Calculated properties

Calculations on Nb4Ru4CN3 (No. 107) with HSEsol yield a density of states within about 0.4 eV of the Fermi level of 0.363 states/eV per atom.